Computed values

1. PdNiSi$_2$ [Pmn2$_1$, orthorhombic]: SevenNet-0 (machine-learned potential) (remark: doubtful: it relaxed to a cell whose proportions differ from the given one's by over 8%) V/N 13.5 Å^3/atom
2. HfZrTi2N4 [C2/m], neutral N vacancy (next to 2 Hf, 3 Ti and 1 Zr), 32-atom cell, from the pure elements: PET-OMAD-S (machine-learned potential) formation energy E$_f$ 3.07 eV
3. Li$_6$VBr$_2$Cl$_6$ [Fm-3m, cubic]: r2SCAN (remark: doubtful) direction-averaged hole mass m$_h$ (harmonic mean) 7.499 m_e
4. FePdSi$_4$ [R-3m, rhombohedral]: LDA density of states within about 0.4 eV of the Fermi energy 0.368 states/eV per atom